Calculated properties

compound  symmetry  case  functional  remark  result
p(2×2)-O/Ir(111) (0.25 ML, fcc hollow)  -  surface Ir atom (bonded to 9 Ir, and to N of the adsorbate; 1.1 Å below the adsorbate-free surface's top heavy atom) beside intact adsorbed HNEt2, at a coverage of 0.98/nm²  PBEsol ΔSCF on r2SCAN+rVV10 geometries  its lab check passed, but had no case like this  Ir 4f7/2 core-level binding energy (CLBE, Fermi-level reference, aligned to one measured peak) 60.46 eV; Ir 4f7/2 chemical shift referenced to the substrate's own Ir 4f7/2 line -0.35 eV
a-SiOCN containing 11 at.% H (Si$_{40}$O$_{40}$N$_{18}$C$_{10}$H$_{14}$ cell)  -  reaction Si-C + CH3OH → Si-OCH3 + H-C of one molecule with one Si-C bond, for cleavage of one typical 1.86 Å bond between the Si under attack (bound to 2 O, 1 N, 1 C) and the departing C (bound to 2 H, 2 Si, at 109°, 110° and 112° to that bond)  r2SCAN+rVV10  not checked against measurements; the glass is a bond-switching model  relative energy ΔE of the reactant complex (free gas + empty glass = 0) -0.81 eV
wurtzite GaN  P63mc  Be on Ga's site next to Fe on Ga's site, charge 0, spin 3, about C1 symmetry, nucleus: Ga with 4 N at 1.93 to 1.95 Å, 3.16 Å from the atom with the most spin  hybrid DFT (HSE06)  a state with opposed spins is lower; not HSE06's ground state; the isotropic part lacks core polarization  ⁶⁹Ga isotropic hyperfine coupling -11.2 MHz; dipolar hyperfine coupling T(⁶⁹Ga) (A∥ = A$_{iso}$ + 2T) 0.76 MHz
amorphous InGaZnO$_{4}$ surface model (OH coverage = 6.9 nm⁻²)  -  band of the O-H stretch of weakly hydrogen-bonded OH bonded to Ga (one mode per cell) at the reacting site before the step O-H* + O-SiH2(NHtBu)* → (O)2SiH2* + tBuNH2 (earlier: SiH2(NHtBu)2 binds at O-H and loses NHtBu as tBuNH2), 1.2 nm² surface cell  rev-vdW-DF2  such values missed their lab check in r2SCAN+rVV10; one small patch, and a learned potential made the glass  harmonic normal-mode frequency 3683 cm⁻¹
GeSe$_{2}$ glass  -  reaction Se-Se + H2S → Se-SH + H-Se of one molecule with one Se-Se bond, at one 2.35 Å bond picked as typical, with the attacked Se bonded to 1 Se and 1 Ge, and the leaving Se to 1 Se and 1 Ge at an angle of 94° to the bond, at the transition state  r2SCAN+rVV10  a learned potential made the glass; the highest of 2 saddles; leaves out any barrier to the bond's final parting; a higher saddle may lie on the way  Bader effective charge of the Se being attacked -0.17 e; Bader effective charge of the departing Se atom 0.06 e; net Bader charge on the reacting molecule's S -0.36 e; Bader charge on the transferred H atom 0.09 e
p(2×2) asymmetric-dimer phase of clean Si$_{0.5}$Ge$_{0.5}$(100)  -  C atom (bonded to 3 H and N; one of 8 alike) of intact adsorbed Hf(NMe2)4, at a coverage of 0.82/nm²  HSE06 ΔSCF on r2SCAN+rVV10 geometries  not checked against measurements; one random arrangement of the alloy; a bond of the surface opens  C 1s core-level shift (CLS) vs. C bonded to 3 H and N in gas-phase TDMAH, averaged over 8 such atoms -0.09 eV
cubic zirconium(III) nitride (ZrN)  Fm$\bar{3}$m, cubic  Mo randomly substituted for Zr, 2.9 defects per 100 lattice sites, i.e. 6% of the Zr sublattice  r2SCAN on PBEsol geometries  -  approximate Zr share of the projected DOS at the Fermi level 72 %; approximate N share of the projected DOS at the Fermi level 17 %; approximate Mo share of the projected DOS at the Fermi level 11 %
the gas-phase abstraction Rh(MeCp)(chd) + Cl → Rh(cyclo[C(CH2)CHCHCHCH])(chd) + HCl  -  chd: 1,3-cyclohexadiene  transition-state theory with Eckart tunneling on PW6B95-D3(BJ)//ωB97X-D3(BJ)  not checked against measurements; in ωB97M-V at 300 °C it's limited by collisions, so only an upper bound; a lower saddle may exist; overstated, as the saddle lies below the reactants; the pair may be trapped as a complex  log10(k$_{∞}$/cm³ molecule⁻¹ s⁻¹) at 100 °C -9.4; log10(k$_{∞}$/cm³ molecule⁻¹ s⁻¹) at 200 °C -9.4; log10(k$_{∞}$/cm³ molecule⁻¹ s⁻¹) at 300 °C -9.3; log10(k$_{∞}$/cm³ molecule⁻¹ s⁻¹) at 400 °C -9.3
a-InGaO (In:Ga = 2:1)  -  In atom (bonded to 5 O; 3.42 Å from the defect) at interstitial H (charge +1; as a hydroxyl; nearest metals Ga at 2.3 Å, In at 2.4 Å, Ga at 2.6 Å, In at 3.0 Å and In at 3.4 Å)  DFT (r2SCAN)  such values missed their lab check, which had only other elements; a learned potential made the glass  ¹¹⁵In NMR quadrupolar coupling parameter C_Q -130 MHz; η (EFG) 0.56
Si dangling bond with three C back bonds near the interface of SiO$_{2}$ on 4H-SiC{0001} polar faces  -  0.8 Å into the 4H-SiC from interface 1, the Si face, (0001), of 4H-SiC against SiO2, total charge 0, reaction: Si• + H2S → Si-SH + H  DFT (r2SCAN)  one path at one site in one model; not checked against measurements  initial-state energy relative to the isolated neutral dangling bond and gas-phase H$_{2}$S 0.63 eV
a-InZnO (In:Zn = 2:1)  -  O atom (bonded to 3 In and 1 Zn; 2.77 Å from the defect) at an O vacancy (charge +2; the missing O was bonded to 3 In; nearest metals In at 2.3 Å, In at 2.7 Å, In at 2.8 Å, Zn at 2.9 Å and Zn at 3.0 Å)  LAK on r2SCAN geometries  such values missed their lab check; a learned potential made the glass; includes a lasting rearrangement of the glass  ¹⁷O quadrupole coupling constant (C_Q) 1.55 MHz
cubic diindium trioxide  -  C–F complex (CO–FO), charge -1, C1 symmetry, local vibrational mode: the 3rd highest of 3, in a phonon gap  DFT (r2SCAN)  -  proportion of the vibrational mode's kinetic energy localised on the fluorine of the defect 0.50; squared amplitude of the normalized mass-weighted eigenvector on a nearby O atom (larger value of 2 such atoms) 0.12; normalized kinetic energy distribution (KED) weight in the mode for a neighboring In atom 2.20 Å away from the defect's F 0.04; normalized kinetic energy distribution (KED) weight in the mode for a neighboring O atom 2.62 Å away from the defect's F 0.03; squared amplitude of the normalized mass-weighted eigenvector on a nearby O atom (smaller value of 2 such atoms) 0.03; normalized kinetic energy distribution (KED) weight in the mode for a neighboring In atom 2.22 Å away from the defect's F 0.02